{"compound": "Ca2PtSnO6", "space_group": "#14", "system": "Li atom occupying a Ca lattice site", "method": "r2SCAN with HSE06 band edges", "remark": "further charges may be stable", "transition level above valence band (0/-1) [eV]": 0.45, "transition level below conduction band (0/-1) [eV]": 2.31}
{"compound": "X2-LSO", "system": "O monovacancy, 8f site at (0.09, 0.49, 0.14)", "method": "HSE06", "remark": "further charges may be stable", "transition level above valence band (+2/0) [eV]": 3.60, "transition level below conduction band (+2/0) [eV]": 2.65}
{"compound": "Ba3Nb2O2(PO4)4", "space_group": "#2", "system": "C atom occupying an O lattice site, 2i site at (0.05, 0.19, 0.22)", "method": "r2SCAN with HSE06 band edges", "remark": "further charges may be stable", "transition level above valence band (+4/+2) [eV]": 2.11, "transition level below conduction band (+4/+2) [eV]": 2.79, "transition level above valence band (+2/+1) [eV]": 2.74, "transition level below conduction band (+2/+1) [eV]": 2.15, "transition level above valence band (+1/-1) [eV]": 3.21, "transition level below conduction band (+1/-1) [eV]": 1.69}
{"compound": "ordered Hf0.5Zr0.5O2", "space_group": "#65", "system": "As atom occupying a Zr lattice site", "method": "DD-RSH-CAM", "transition level above valence band (+1/-1) [eV]": 3.42, "transition level below conduction band (+1/-1) [eV]": 3.02}